With r2SCAN+D3(BJ), we obtain for triclinic C8H7BrO2 (P-1) (at 4 GPa) (remark: without LO-TO splitting) a highest phonon wavenumber at q = 0 (without LO–TO splitting) of 3246 cm⁻¹.